Calculations on diffusion of the pair of substitutional S and a vacancy on Ni sites along the Σ5 (210)[001] symmetric tilt grain boundary in CsCl-type NiAl with DFT-PBEsol (remark: not checked against measurements; a path might leave an antisite behind; may depend on the cell's width; a lower path may exist) yield a migration energy barrier in the [001] direction of 1.37 eV, a lowest activation energy for migration along the boundary minus that in the bulk of -1.33 eV and a migration barrier in the easiest direction minus the bulk's, plus the segregation energy of -2.97 eV.
Calculations on 2H-MoSe2 (P63/mmc) with Cl on 6.25% of the Se sites (2.0×10²¹ cm⁻³) (bulk layered crystal, periodic array of neutral dopants, at the undoped r2SCAN+rVV10 lattice, site symmetry 3m) with r2SCAN on r2SCAN+rVV10 geometries (remark: not checked against measurements; another form is close in energy, and other methods may prefer it) yield a Δ$_{SOC}$(E$_F$ − E$_C$) for the undoped host with rigid bands at the same electron concentration n of -0.002 eV.
Calculations on the 36 Ga atoms in amorphous In-Ga-Zn oxide (In:Ga:Zn = 2:3:1) (defect-free, quenched sample 6) with DFT-r2SCAN (remark: such values missed their lab check; a learned potential made the glass) yield an avg. ⁷¹Ga QCC magnitude (C_Q, all sites) of 17.4 MHz, a site-averaged magnitude of the ⁷¹Ga NMR quadrupolar coupling C_Q (23 sites with 4 O in the first coordination shell) of 18.5 MHz and a site-averaged magnitude of the ⁷¹Ga NMR quadrupolar coupling C_Q (13 sites with 5 O in the first coordination shell) of 15.5 MHz.
With G0W0@ωB97X-D3(BJ)//ωB97X-D3(BJ), we obtain for gaseous SO2(OH) (name: hydroxodioxosulfur) (remark: not checked against measurements) a binding energy of occupied level 1 counted down from the HOMO, degenerate levels counted once of 11.0 eV, a binding energy of occupied level 2 counted down from the HOMO, degenerate levels counted once of 12.9 eV, a binding energy of occupied level 3 counted down from the HOMO, degenerate levels counted once of 13.8 eV, a binding energy of occupied level 4 counted down from the HOMO, degenerate levels counted once of 14.1 eV, a binding energy of occupied level 5 counted down from the HOMO, degenerate levels counted once of 14.7 eV and a binding energy of occupied level 6 counted down from the HOMO, degenerate levels counted once of 16.0 eV.
Calculations on an O atom (bonded to 3 In and 1 Ga; 2.76 Å from the defect) at an O vacancy holding two H (charge +2; as one H on metal and a hydroxyl; the missing O was bonded to 1 In and 2 Ga; nearest metals Ga at 2.0 Å, Ga at 2.1 Å, In at 2.4 Å, In at 3.0 Å and Ga at 3.7 Å) in amorphous InGaO_x (In/Ga = 2/1) with LAK on r2SCAN geometries (remark: such values missed their lab check; a learned potential made the glass) yield an electric quadrupole coupling constant C_Q of the O-17 nucleus of -2.80 MHz.
Calculations on the etch step *OH + *OH → *O + H2O(g) (H2O forming from OH and a neighbouring OH; once the site has reacted with 2 HF) on bare bixbyite In2O3(111) (1.78 nm² cell) with transition-state theory on RPBE//r2SCAN+rVV10 (remark: not checked against measurements; the initial surface may have a lower form; the products lie above the transition state) yield a log10 of the barrier-crossing rate constant in s⁻¹ at 25 °C of -9.1, a log10 of the barrier-crossing rate constant in s⁻¹ at 250 °C of 0.4 and a log10 of the barrier-crossing rate constant in s⁻¹ at 600 °C of 5.4.
Calculations on gaseous SnHMe2 (name: hydridodimethyltin) with binary-encounter-Bethe (BEB) theory on G0W0 levels//ωB97X-D3(BJ) (remark: not checked against measurements) yield an electron energy at which the ionization cross section peaks of 61 eV.
Calculations on the Ge-O pair (Ge on Si's site and O off-centre on a vacant Ni site) in NiSi [Pnma] (MnP type structure, 96-site supercell) with RPBE on rescaled r2SCAN geometries (remark: not checked against measurements; may include binding to the vacancy beside O; only an order of magnitude, with no vibrational entropy) yield a base-10 logarithm of the mass-action constant for pair formation at 100 °C (dilute solution, concentrations per host atom) of 4.1 and a base-10 logarithm of the mass-action constant for pair formation at 400 °C (dilute solution, concentrations per host atom) of 2.5.